Relaxed structures from a DFT study of these cases:
- HfCl4 adsorbed on a full inhibitor layer of phenylphosphonic acid (bound by PhPO3H2 + OH* → PC6H6O3* + H2O; 3.4 per nm²) on amorphous SiO2 with 4.1 OH per nm²
- the reaction O-H* + HfCl4 → O-HfCl3* + HCl at a full inhibitor layer of phenylphosphonic acid (bound by PhPO3H2 + OH* → PC6H6O3* + H2O; 3.4 per nm²) on amorphous SiO2 with 4.1 OH per nm²
- the reaction [C6H5O3P]H* + HfCl4 → [C6H5O3P]HfCl3* + HCl at a full inhibitor layer of phenylphosphonic acid (bound by PhPO3H2 + OH* → PC6H6O3* + H2O; 3.4 per nm²) on amorphous SiO2 with 4.1 OH per nm²
- HfCl4 adsorbed on a full inhibitor layer of phenylphosphonic acid (bound by PhPO3H2 + OH* → PC6H6O3* + H2O; 3.4 per nm²), less one molecule per cell, on amorphous SiO2 with 4.1 OH per nm²
- the reaction [C6H5O3P]H* + HfCl4 → [C6H5O3P]HfCl3* + HCl at a full inhibitor layer of phenylphosphonic acid (bound by PhPO3H2 + OH* → PC6H6O3* + H2O; 3.4 per nm²), less one molecule per cell, on amorphous SiO2 with 4.1 OH per nm²
- the reaction O-H* + HfCl4 → O-HfCl3* + HCl at a full inhibitor layer of phenylphosphonic acid (bound by PhPO3H2 + OH* → PC6H6O3* + H2O; 3.4 per nm²), less one molecule per cell, on amorphous SiO2 with 4.1 OH per nm²

They can include metastable forms and reference structures, such as a clean host or a free molecule. Learned potentials proposed many of the starting structures, and made any amorphous part.

A slab (C30Cl4H37HfO70P5Si29), relaxed in r2SCAN+rVV10 with the first 34 atoms held:
176
Lattice="12.0481 0 0 -0.1842 12.0409 0 0 0 30" pbc="T T F"
H 6.495 8.504 6
H 1.397 2.37 6.221
H 5.891 4.253 6.189
H 11.44 11.547 6.235
O 0.269 11.591 6.618
O 0.771 2.226 6.933
O 8.161 3.645 7.092
H 10.633 4.226 7.212
Si 6.606 3.958 7.436
Si 6.571 8.685 7.449
Si 0.771 0.764 7.654
O 7.192 10.182 7.744
H 2.94 4.14 7.884
Si 9.444 3.98 8.027
O 5.941 2.668 8.148
O 7.549 7.546 8.092
O 5.076 8.57 8.086
O 2.237 0.405 8.21
O 6.488 5.182 8.481
O 9.145 0.083 8.704
O 11.695 0.874 8.784
O 9.067 5.368 8.81
O 3.884 10.753 8.875
O 9.703 2.679 8.951
Si 7.654 6.183 8.968
Si 7.948 10.878 9.001
Si 3.326 0.06 9.346
Si 10.2 1.178 9.301
Si 4.285 9.267 9.312
O 8.806 9.659 9.647
O 2.968 8.441 9.835
O 6.863 11.426 10.101
O 5.329 9.28 10.562
O 2.308 11.819 10.685
Si 3.009 4.305 9.329
O 3.04 5.899 9.467
O 4.474 1.159 9.665
Si 5.363 2.512 9.667
O 4.369 3.734 9.993
O 1.778 3.64 10.148
O 7.366 6.41 10.543
Si 2.846 7.028 10.574
O 6.52 2.622 10.818
O 10.321 1.085 10.908
O 1.386 6.807 11.245
Si 9.195 9.457 11.204
O 10.69 10 11.38
O 11.697 3.262 11.545
O 4.108 7.044 11.604
Si 1.259 3.34 11.656
O 9.05 7.948 11.733
Si 7.119 11.483 11.715
O 9.04 3.167 11.777
Si 10.44 2.342 11.939
Si 4.985 8.391 11.917
Si 7.602 2.45 12.017
Si 7.721 7.051 11.987
Si 1.97 0.316 12.103
O 7.937 0.87 12.094
O 8.171 10.339 12.087
O 1.935 1.945 12.166
O 0.265 11.898 12.274
O 6.432 7.931 12.447
H 4.133 3.101 12.534
O 1.596 4.61 12.634
Si 1.103 6.16 12.707
Si 11.404 10.641 12.668
O 5.899 11.322 12.781
O 4.039 9.298 12.864
O 8.055 5.942 13.109
H 5.083 5.263 13.243
O 0.324 9.461 13.189
O 2.693 11.618 13.229
O 11.612 6.228 13.263
O 10.727 1.806 13.441
O 7.134 2.847 13.521
C 4.17 3.351 13.587
O 1.858 7.21 13.706
O 10.266 11.238 13.669
Si 3.366 10.307 13.929
C 4.702 4.566 13.98
H 3.344 1.483 14.248
Si 1.123 8.563 14.269
Si 10.225 0.62 14.414
Si 5.89 11.459 14.414
C 3.724 2.447 14.541
Si 8.488 5.666 14.647
O 9.1 4.15 14.748
H 6.284 7.878 14.716
Si 11.316 6.604 14.829
O 7.819 8.364 14.784
O 2.286 9.514 14.837
O 6.181 0.929 14.913
O 8.761 1.092 14.906
Si 7.403 1.984 14.875
O 5.42 7.424 14.935
O 4.509 10.837 14.935
O 7.146 10.734 15.134
O 9.756 6.575 15.159
C 4.766 4.871 15.337
O -0.057 8.023 15.251
H 9.707 4.048 15.5
O 7.225 5.828 15.645
O 0.134 5.514 15.695
P 7.88 9.492 15.738
O 11.097 0.399 15.784
C 3.783 2.757 15.889
P 5.697 6.243 15.936
O 9.363 9.946 15.975
O 0.948 1.917 16.066
O 7.229 2.818 16.277
C 4.274 3.982 16.29
H 3.449 2.036 16.622
H 1.249 2.811 16.568
H 11.726 10.014 16.697
P 0.049 0.946 16.838
H 9.494 10.381 16.852
O 10.902 3.994 17.013
P 0.194 4.823 17.095
C 0.565 10.31 17.24
O 1.405 3.976 17.259
H 4.302 4.26 17.334
O 5.47 6.506 17.361
C 7.228 9.239 17.372
C 0.856 11.656 17.442
H 10.963 3.135 17.521
H 8.238 7.35 17.536
H 1.217 8.296 17.545
H 6.119 11.08 17.504
C 1.437 9.341 17.716
P 7.651 2.945 17.773
H 10.233 6.806 17.811
O 8.338 4.345 17.859
O 11.341 1.64 17.969
C 6.477 10.206 18.039
C 7.69 8.119 18.066
C 2.01 12.026 18.141
O 8.58 1.821 18.157
H 2.409 1.032 18.329
C 0.109 6.024 18.387
C 2.601 9.704 18.376
C 11.05 6.864 18.522
H 8.994 4.351 18.605
C 2.878 11.049 18.596
H 3.298 8.943 18.709
H 5.836 0.897 18.763
C 6.224 3.015 18.82
Cl 9.707 11.01 18.79
H 6.369 5.149 19.078
H 3.781 11.331 19.118
C 5.521 1.855 19.16
H 2.014 5.434 19.187
C 1.163 6.094 19.302
C 5.85 4.246 19.364
C 7.429 7.98 19.419
C 6.226 10.065 19.396
C 10.997 7.772 19.568
Hf 10.01 1.241 19.67
H 10.148 8.434 19.668
H 5.691 10.835 19.937
C 4.443 1.938 20.028
H 7.795 7.11 19.952
Cl 10.182 3.659 20.144
C 6.708 8.96 20.088
C 4.762 4.317 20.223
H 3.9 1.047 20.316
C 1.1 7.006 20.347
C -0.002 7.843 20.478
C 4.057 3.168 20.553
H 4.471 5.279 20.629
Cl 11.904 0.765 21.004
H 1.915 7.067 21.057
Cl 8.281 0.855 21.225
H 3.208 3.219 21.224
H 6.529 8.872 21.152
H -0.044 8.564 21.285

A slab (C30Cl4H37HfO70P5Si29), relaxed in r2SCAN+rVV10 with the first 34 atoms held:
176
Lattice="12.0481 0 0 -0.1842 12.0409 0 0 0 30" pbc="T T F"
H 6.495 8.504 6
H 1.397 2.37 6.221
H 5.891 4.253 6.189
H 11.44 11.547 6.236
O 0.269 11.591 6.618
O 0.771 2.226 6.933
O 8.161 3.645 7.092
H 10.633 4.226 7.212
Si 6.606 3.958 7.436
Si 6.571 8.685 7.449
Si 0.771 0.764 7.654
O 7.192 10.182 7.744
H 2.94 4.14 7.884
Si 9.444 3.98 8.027
O 5.941 2.668 8.148
O 7.549 7.546 8.092
O 5.076 8.57 8.086
O 2.237 0.405 8.21
O 6.488 5.182 8.481
O 9.145 0.083 8.704
O 11.695 0.874 8.784
O 9.067 5.368 8.81
O 3.884 10.753 8.875
O 9.703 2.679 8.951
Si 7.654 6.183 8.968
Si 7.948 10.878 9.001
Si 3.326 0.06 9.346
Si 10.2 1.178 9.301
Si 4.285 9.267 9.312
O 8.806 9.659 9.647
O 2.968 8.441 9.835
O 6.863 11.426 10.101
O 5.329 9.28 10.562
O 2.308 11.819 10.685
Si 3.005 4.307 9.329
O 3.02 5.897 9.5
O 4.475 1.16 9.664
Si 5.358 2.517 9.666
O 4.364 3.737 9.993
O 1.772 3.615 10.121
O 7.334 6.428 10.531
Si 2.849 7.039 10.6
O 6.514 2.641 10.815
O 10.327 1.088 10.901
Si 9.194 9.458 11.209
O 1.402 6.83 11.307
O 10.692 9.978 11.415
O 11.709 3.284 11.542
Si 1.273 3.342 11.64
O 4.117 7.065 11.623
O 9.047 3.182 11.729
O 9.026 7.948 11.746
Si 7.121 11.489 11.716
Si 10.446 2.358 11.914
Si 4.986 8.418 11.938
Si 7.614 2.465 11.996
Si 7.689 7.055 11.974
Si 1.958 0.322 12.098
O 7.924 0.883 12.076
O 8.186 10.356 12.09
O 1.945 1.951 12.168
O 0.258 11.886 12.268
O 6.434 7.955 12.48
O 1.676 4.599 12.606
Si 11.42 10.621 12.698
Si 1.181 6.141 12.766
O 5.907 11.299 12.782
H 4.202 3.11 12.879
O 4.027 9.314 12.89
O 7.995 5.9 13.063
O 0.368 9.441 13.185
O 2.673 11.65 13.239
O 10.723 1.788 13.389
H 5.59 5.064 13.419
O 11.731 6.129 13.4
O 7.178 2.885 13.502
O 1.933 7.21 13.754
O 10.311 11.197 13.75
C 4.13 3.563 13.861
Si 3.338 10.343 13.936
C 4.906 4.668 14.159
Si 1.157 8.555 14.284
Si 10.252 0.633 14.407
Si 5.855 11.478 14.408
Si 8.632 5.588 14.518
H 2.709 2.131 14.617
O 9.374 4.16 14.597
O 6.157 0.963 14.837
O 8.755 1.061 14.844
Si 7.411 1.989 14.849
C 3.288 3.022 14.827
Si 11.302 6.627 14.9
O 9.704 6.757 14.897
O 2.286 9.538 14.879
O 4.457 10.911 14.934
O 7.026 10.616 15.138
O 6.129 7.667 15.238
O -0.013 8.032 15.275
C 4.853 5.225 15.441
H 9.724 4.01 15.515
O 11.264 0.587 15.673
O 7.487 5.622 15.684
H 7.432 8.247 15.68
P 6.115 6.351 15.941
O 11.853 5.601 16.036
C 3.183 3.618 16.073
O 8.213 8.753 16.144
O 7.267 2.858 16.222
C 3.96 4.722 16.384
H 0.054 10.377 16.361
P 7.64 10.136 16.498
H 4.888 9.137 16.575
H 2.541 3.182 16.819
O 8.798 11.035 16.928
P 11.594 1.062 17.132
O 0.686 2.021 17.07
O 10.225 4.092 17.119
H 9.707 7.364 17.213
H 8.355 11.96 17.269
H 5.029 0.25 17.4
P 11.397 4.985 17.428
H 3.914 5.156 17.373
C 0.18 10.479 17.43
O 5.994 6.508 17.486
O 7.571 0.803 17.609
H 10.189 2.634 17.617
C 5.166 9.471 17.562
P 7.11 2.218 17.698
H 0.668 3.293 17.659
H 1.017 8.525 17.689
O 10.297 1.633 17.758
C 6.424 10.034 17.79
C 4.632 1.066 17.99
O 0.579 4.277 18.017
H 6.635 6.108 18.12
C 11.828 11.655 18.059
C 5.405 2.206 18.217
C 10.109 7.296 18.215
C 0.724 9.446 18.179
H 2.78 0.063 18.382
H 3.304 8.89 18.427
C 3.371 0.955 18.555
O 7.869 3.148 18.632
C 11.009 6.289 18.569
C 4.276 9.325 18.614
H 9.002 8.996 18.884
C 4.896 3.234 19.011
C 6.777 10.443 19.083
H 5.49 4.121 19.203
C 9.697 8.217 19.164
H 7.735 10.909 19.269
C 2.875 1.98 19.354
C -0.114 11.779 19.448
C 3.634 3.122 19.575
C 0.877 9.59 19.552
H 1.893 1.889 19.803
H 11.774 0.641 19.939
C 11.494 6.221 19.879
C 4.629 9.731 19.894
Cl 7.464 5.753 20.012
H 1.312 8.785 20.131
C 5.88 10.288 20.127
H 3.249 3.921 20.197
H 0.141 5.441 20.153
C 0.442 10.747 20.189
C 10.15 8.127 20.473
Cl 10.556 3.081 20.564
Hf 8.265 3.542 20.643
H 3.927 9.62 20.712
C 11.05 7.131 20.829
H 6.156 10.622 21.119
Cl 7.131 1.554 21.182
H 9.799 8.833 21.216
H 0.532 10.844 21.264
H 11.404 7.054 21.85
Cl 8.232 4.309 22.88

A slab (C30Cl4H37HfO70P5Si29), relaxed in r2SCAN+rVV10 with the first 34 atoms held:
176
Lattice="12.0481 0 0 -0.1842 12.0409 0 0 0 30" pbc="T T F"
H 6.495 8.504 6
H 1.397 2.37 6.221
H 5.891 4.253 6.189
H 11.44 11.547 6.235
O 0.269 11.591 6.618
O 0.771 2.226 6.933
O 8.161 3.645 7.092
H 10.633 4.226 7.212
Si 6.606 3.958 7.436
Si 6.571 8.685 7.449
Si 0.771 0.764 7.654
O 7.192 10.182 7.744
H 2.94 4.14 7.884
Si 9.444 3.98 8.027
O 5.941 2.668 8.148
O 7.549 7.546 8.092
O 5.076 8.57 8.086
O 2.237 0.405 8.21
O 6.488 5.182 8.481
O 9.145 0.083 8.704
O 11.695 0.874 8.784
O 9.067 5.368 8.81
O 3.884 10.753 8.875
O 9.703 2.679 8.951
Si 7.654 6.183 8.968
Si 7.948 10.878 9.001
Si 3.326 0.06 9.346
Si 10.2 1.178 9.301
Si 4.285 9.267 9.312
O 8.806 9.659 9.647
O 2.968 8.441 9.835
O 6.863 11.426 10.101
O 5.329 9.28 10.562
O 2.308 11.819 10.685
Si 3 4.308 9.326
O 3.025 5.902 9.467
O 4.475 1.161 9.666
Si 5.361 2.517 9.669
O 4.363 3.738 9.987
O 1.766 3.636 10.134
O 7.357 6.419 10.536
Si 2.837 7.03 10.576
O 6.506 2.639 10.832
O 10.319 1.091 10.907
Si 9.2 9.468 11.203
O 1.379 6.812 11.256
O 10.694 10.01 11.381
O 11.692 3.273 11.546
Si 1.255 3.342 11.646
O 4.1 7.045 11.604
O 9.048 7.958 11.724
Si 7.118 11.489 11.722
O 9.031 3.178 11.766
Si 10.431 2.353 11.933
Si 4.99 8.385 11.917
Si 7.595 2.464 12.029
Si 7.732 7.048 11.977
Si 1.969 0.317 12.101
O 7.922 0.883 12.088
O 1.931 1.946 12.149
O 8.177 10.348 12.085
O 0.269 11.893 12.289
H 4.193 3.217 12.442
O 6.417 7.879 12.47
O 1.619 4.607 12.62
Si 1.123 6.154 12.72
Si 11.399 10.642 12.681
O 5.927 11.307 12.82
O 4.063 9.294 12.878
O 8.133 5.909 13.049
H 5.18 5.333 13.229
O 0.304 9.448 13.202
O 2.709 11.627 13.216
O 11.648 6.189 13.313
O 10.704 1.814 13.432
O 7.153 2.867 13.542
C 4.202 3.443 13.501
O 1.878 7.216 13.707
O 10.259 11.247 13.673
C 4.749 4.635 13.938
Si 3.373 10.317 13.924
H 3.35 1.565 14.099
Si 1.129 8.564 14.272
Si 10.206 0.634 14.411
C 3.714 2.525 14.42
Si 5.885 11.473 14.453
Si 8.585 5.64 14.577
O 9.218 4.142 14.734
O 7.819 8.436 14.717
O 2.291 9.522 14.82
O 6.148 0.957 14.912
O 8.727 1.073 14.889
Si 7.389 1.992 14.903
Si 11.35 6.591 14.874
H 6.346 7.92 14.897
O 4.494 10.85 14.947
O 9.773 6.615 15.126
O 5.49 7.49 15.226
C 4.782 4.902 15.305
O -0.024 8.014 15.275
O 7.086 10.755 15.271
H 9.737 4.051 15.55
O 7.289 5.78 15.525
P 7.892 9.501 15.746
O 11.076 0.456 15.774
C 3.71 2.812 15.773
O 0.106 5.506 15.794
O 0.858 2.075 15.972
P 5.818 6.157 15.967
O 9.36 9.983 15.981
C 4.221 4.012 16.217
O 7.244 2.829 16.298
H 3.332 2.085 16.476
H 1.121 2.924 16.543
H 11.631 10.171 16.709
P 0.044 1.057 16.789
H 9.455 10.477 16.842
C 0.525 10.434 17.169
H 4.224 4.252 17.268
P 0.149 4.975 17.278
C 0.902 11.768 17.304
O 1.261 3.999 17.409
O 10.713 4.444 17.351
C 7.291 9.047 17.355
O 5.789 6.144 17.454
H 8.856 7.596 17.474
H 1.095 8.401 17.482
H 5.609 10.384 17.484
C 1.384 9.434 17.596
P 7.521 3.019 17.847
C 2.307 0.052 17.901
H 6.974 5.182 17.87
O 11.388 1.689 17.956
C 8.044 8.073 18.011
C 6.209 9.641 17.997
H 2.578 1.087 18.079
O 7.74 4.535 18.065
C 2.624 9.752 18.123
O 8.742 2.239 18.226
H 10.474 4.14 18.271
C 2.988 11.081 18.282
H 10.35 6.896 18.374
H 3.306 8.958 18.404
C 0.336 6.237 18.506
Cl 9.371 11.248 18.705
H 3.945 11.345 18.705
C 6.136 2.512 18.841
H 2.388 5.727 18.905
C 11.299 7.033 18.873
H 6.811 0.465 18.963
H 5.317 4.501 19.058
C 1.554 6.36 19.182
C 6.08 1.193 19.297
C 7.749 7.713 19.315
C 5.91 9.27 19.302
C 5.24 3.461 19.351
Hf 10.165 1.421 19.654
H 8.334 6.952 19.817
H 5.07 9.724 19.814
C 11.428 7.97 19.887
C 6.683 8.324 19.964
C 5.131 0.835 20.245
Cl 10.584 3.759 20.246
C 1.67 7.282 20.213
H 10.59 8.604 20.151
C 4.259 3.076 20.252
H 3.552 3.807 20.626
C 0.59 8.088 20.56
H 4.95 11.872 20.65
C 4.204 1.762 20.703
H 2.609 7.375 20.745
Cl -0.005 0.552 20.814
H 6.449 8.056 20.988
Cl 8.566 1.156 21.381
H 3.452 1.468 21.425
H 0.692 8.819 21.354

A slab (C30H37O70P5Si29), relaxed in r2SCAN+rVV10 with the first 34 atoms held:
171
Lattice="12.0481 0 0 -0.1842 12.0409 0 0 0 30" pbc="T T F"
H 6.495 8.504 6
H 1.397 2.37 6.221
H 5.891 4.253 6.189
H 11.44 11.547 6.236
O 0.269 11.591 6.618
O 0.771 2.226 6.933
O 8.161 3.645 7.092
H 10.633 4.226 7.212
Si 6.606 3.958 7.436
Si 6.571 8.685 7.449
Si 0.771 0.764 7.654
O 7.192 10.182 7.744
H 2.94 4.14 7.884
Si 9.444 3.98 8.027
O 5.941 2.668 8.148
O 7.549 7.546 8.092
O 5.076 8.57 8.086
O 2.237 0.405 8.21
O 6.488 5.182 8.481
O 9.145 0.083 8.704
O 11.695 0.874 8.784
O 9.067 5.368 8.81
O 3.884 10.753 8.875
O 9.703 2.679 8.951
Si 7.654 6.183 8.968
Si 7.948 10.878 9.001
Si 3.326 0.06 9.346
Si 10.2 1.178 9.301
Si 4.285 9.267 9.312
O 8.806 9.659 9.647
O 2.968 8.441 9.835
O 6.863 11.426 10.101
O 5.329 9.28 10.562
O 2.308 11.819 10.685
Si 3 4.313 9.324
O 3.034 5.906 9.463
O 4.474 1.161 9.666
Si 5.356 2.518 9.661
O 4.359 3.737 9.983
O 1.768 3.652 10.139
O 7.35 6.427 10.535
Si 2.839 7.03 10.575
O 6.517 2.654 10.796
O 10.317 1.086 10.909
O 1.379 6.815 11.248
Si 9.209 9.464 11.201
O 10.707 9.992 11.386
O 11.694 3.27 11.529
Si 1.254 3.349 11.648
O 4.099 7.049 11.606
O 9.035 7.959 11.732
Si 7.126 11.484 11.721
O 9.041 3.176 11.753
Si 10.439 2.352 11.931
Si 4.982 8.393 11.922
Si 7.596 2.475 11.994
Si 7.715 7.05 11.981
Si 1.969 0.323 12.1
O 7.899 0.891 12.071
O 1.937 1.953 12.145
O 8.204 10.363 12.084
O 0.268 11.901 12.27
H 4.175 3.41 12.413
O 6.407 7.889 12.485
O 1.593 4.616 12.628
Si 1.106 6.168 12.713
Si 11.405 10.651 12.678
O 5.954 11.254 12.833
O 4.043 9.291 12.885
O 8.097 5.914 13.058
O 0.311 9.471 13.224
O 2.698 11.624 13.224
H 5.12 5.49 13.333
O 11.622 6.233 13.278
O 10.73 1.834 13.438
O 7.128 2.9 13.485
C 4.207 3.556 13.485
O 1.866 7.222 13.706
O 10.269 11.272 13.665
Si 3.358 10.315 13.937
H 3.438 1.61 13.966
C 4.734 4.726 13.998
C 3.783 2.554 14.347
Si 1.123 8.566 14.289
Si 10.2 0.658 14.404
Si 5.881 11.471 14.455
Si 8.57 5.643 14.581
O 9.229 4.161 14.706
O 6.132 0.968 14.845
O 8.696 1.082 14.807
Si 7.364 2.018 14.837
Si 11.314 6.604 14.846
O 7.765 8.472 14.777
O 2.285 9.523 14.854
H 6.291 7.913 15.026
O 4.493 10.844 14.95
O 9.739 6.658 15.098
O -0.036 8.007 15.279
C 4.812 4.885 15.38
O 5.466 7.48 15.404
O 7.056 10.799 15.371
H 9.744 4.013 15.521
O 7.303 5.804 15.561
C 3.826 2.732 15.717
O 0.023 5.486 15.742
O 10.968 0.425 15.834
O 0.995 1.729 15.759
P 7.875 9.541 15.79
O 9.369 10.008 15.943
P 5.846 6.119 16.081
H 1.286 2.636 16.178
O 7.18 2.899 16.187
C 4.322 3.906 16.237
H 3.499 1.938 16.372
H 9.496 10.807 16.476
P 0.099 0.937 16.751
H 11.443 10.015 16.854
O 1.446 3.84 16.961
O 10.903 3.875 17.126
P 0.203 4.645 17.055
H 4.368 4.059 17.303
C 0.355 10.253 17.287
C 0.833 11.56 17.298
C 7.365 9.086 17.432
H 5.477 10.119 17.439
H 11.05 2.905 17.571
O 5.865 6.056 17.565
P 7.717 2.876 17.698
H 9.157 7.918 17.684
O 8.895 2.016 17.826
H 0.768 8.211 17.767
C 1.14 9.225 17.791
C 2.092 11.831 17.841
H 2.639 0.811 17.899
O 11.659 1.697 17.931
H 7.172 5.012 17.904
O 7.945 4.391 18.039
C 6.151 9.477 17.994
C 8.22 8.228 18.133
C 2.406 9.491 18.286
C 2.878 10.797 18.318
C 0.322 5.725 18.467
H 2.453 5.478 18.59
H 10.255 6.074 18.627
H 3.027 8.673 18.63
H 3.856 11.029 18.716
H 7.163 0.326 18.805
C 6.386 2.327 18.774
C 1.58 5.939 19.038
C 11.233 6.294 19.043
H 5.461 4.255 19.057
C 6.401 0.993 19.189
C 5.45 3.205 19.328
C 5.808 9.02 19.259
C 7.853 7.756 19.383
H 4.869 9.321 19.706
H 8.487 7.051 19.906
C 6.651 8.16 19.95
C 5.482 0.545 20.128
C 4.509 2.742 20.238
C 1.695 6.723 20.176
C 11.363 7.099 20.168
H 5.343 11.559 20.471
C 4.524 1.411 20.641
H 3.774 3.425 20.649
H 2.669 6.88 20.625
H 10.491 7.559 20.613
C 0.567 7.313 20.733
H 6.365 7.79 20.927
H 3.798 1.055 21.363
H 0.659 7.936 21.614

A slab (C30Cl3H36HfO70P5Si29), relaxed in r2SCAN+rVV10 with the first 34 atoms held:
174
Lattice="12.0481 0 0 -0.1842 12.0409 0 0 0 30" pbc="T T F"
H 6.495 8.504 6
H 1.397 2.37 6.221
H 5.891 4.253 6.189
H 11.44 11.547 6.236
O 0.269 11.591 6.618
O 0.771 2.226 6.933
O 8.161 3.645 7.092
H 10.633 4.226 7.212
Si 6.606 3.958 7.436
Si 6.571 8.685 7.449
Si 0.771 0.764 7.654
O 7.192 10.182 7.744
H 2.94 4.14 7.884
Si 9.444 3.98 8.027
O 5.941 2.668 8.148
O 7.549 7.546 8.092
O 5.076 8.57 8.086
O 2.237 0.405 8.21
O 6.488 5.182 8.481
O 9.145 0.083 8.704
O 11.695 0.874 8.784
O 9.067 5.368 8.81
O 3.884 10.753 8.875
O 9.703 2.679 8.951
Si 7.654 6.183 8.968
Si 7.948 10.878 9.001
Si 3.326 0.06 9.346
Si 10.2 1.178 9.301
Si 4.285 9.267 9.312
O 8.806 9.659 9.647
O 2.968 8.441 9.835
O 6.863 11.426 10.101
O 5.329 9.28 10.562
O 2.308 11.819 10.685
Si 2.998 4.308 9.327
O 2.975 5.901 9.477
O 4.467 1.168 9.666
Si 5.354 2.523 9.668
O 4.366 3.751 9.988
O 1.774 3.622 10.135
O 7.376 6.39 10.565
Si 2.825 7.033 10.588
O 6.498 2.629 10.836
O 10.319 1.097 10.907
Si 9.187 9.455 11.209
O 1.381 6.83 11.313
O 10.67 10.008 11.444
O 11.68 3.305 11.507
Si 1.244 3.34 11.64
O 4.115 7.024 11.586
O 9.03 7.951 11.72
Si 7.122 11.483 11.701
O 9.026 3.182 11.775
Si 10.437 2.37 11.914
Si 4.98 8.383 11.907
Si 7.597 2.449 12.02
Si 7.709 7.044 12.026
Si 1.943 0.308 12.092
O 7.927 0.87 12.086
O 1.883 1.934 12.149
O 8.181 10.356 12.093
O 0.252 11.866 12.275
O 6.427 7.976 12.47
O 1.608 4.596 12.633
Si 11.388 10.636 12.735
O 5.865 11.299 12.711
Si 1.081 6.133 12.756
O 3.944 9.296 12.765
H 4.353 1.843 13.084
H 5.047 4.21 13.187
O 2.66 11.596 13.216
O 8.026 6.101 13.28
O 0.288 9.43 13.252
O 10.745 1.854 13.411
O 11.646 6.199 13.393
O 7.151 2.821 13.539
O 1.879 7.191 13.755
O 10.339 11.275 13.807
C 4.019 2.469 13.904
Si 3.332 10.28 13.88
C 4.409 3.79 13.954
H 3.427 7.155 14.163
Si 1.092 8.543 14.328
Si 5.919 11.314 14.341
O 4.375 7.235 14.437
Si 10.285 0.712 14.454
O 7.179 10.405 14.843
O 6.247 0.747 14.92
H 2.959 0.898 14.92
O 8.779 1.119 14.866
C 3.232 1.94 14.923
Si 7.365 1.905 14.868
O 6.338 5.784 14.901
Si 11.153 6.668 14.911
O 9.626 7.012 14.87
O 2.288 9.492 14.852
O 4.519 10.743 14.866
Si 8.011 6.441 14.956
C 4.044 4.565 15.06
P 4.927 6.06 15.311
O 7.328 7.993 15.295
O 0.003 7.978 15.359
O 11.227 0.764 15.794
O 11.681 5.507 15.929
P 7.67 9.357 15.889
C 2.796 2.731 15.963
O 9.188 9.587 15.996
C 3.219 4.046 16.052
O 7.131 2.813 16.186
H 0.448 10.619 16.298
O 8.245 5.653 16.36
H 9.61 8.947 16.649
H 4.873 9.205 16.621
H 2.167 2.323 16.733
O 4.71 6.527 16.767
H 2.964 4.632 16.921
H 2.134 6.588 17.091
O 0.355 3.495 17.173
P 10.779 0.589 17.314
P 11.759 4.842 17.353
C 6.835 9.646 17.419
C 0.465 10.615 17.38
O 9.228 12.013 17.362
H 5.439 6.502 17.469
H 1.829 8.973 17.539
C 5.442 9.527 17.482
H 11.6 2.639 17.648
H 5.152 0.367 17.658
H 8.465 0.677 17.742
P 6.975 2.56 17.759
O 10.372 4.696 17.932
O 10.819 1.929 18.019
O 7.546 1.207 18.109
C 1.9 6.418 18.136
C 1.236 9.7 18.078
C 11.752 11.541 18.081
C 4.646 1.187 18.152
Cl 9.931 7.723 18.165
C 5.279 2.429 18.267
Hf 8.588 5.567 18.318
O 7.613 3.758 18.412
C 0.72 5.773 18.495
H 8.628 10.091 18.523
H 2.901 0.03 18.616
C 7.554 10.01 18.56
C 3.389 0.995 18.703
H 3.708 9.753 18.707
C 4.786 9.817 18.666
H 3.72 7.312 18.834
C 4.645 3.473 18.941
Cl 6.493 6.73 18.99
H 5.148 4.425 19.069
C 2.795 6.829 19.115
C 2.754 2.041 19.366
C 3.381 3.275 19.481
C 1.238 9.71 19.468
C 11.765 11.563 19.48
C 6.885 10.278 19.744
H 1.769 1.893 19.792
C 5.502 10.197 19.794
C 0.417 5.596 19.85
H 11.354 0.255 20.012
H 2.89 4.085 20.004
H 1.824 8.98 20.009
H 11.537 5.121 20.141
C 0.487 10.644 20.171
C 2.504 6.63 20.459
H 7.452 10.559 20.622
Cl 9.071 5.433 20.707
H 4.977 10.43 20.713
C 1.3 6.038 20.826
H 3.216 6.943 21.215
H 0.497 10.647 21.253
H 1.05 5.899 21.871
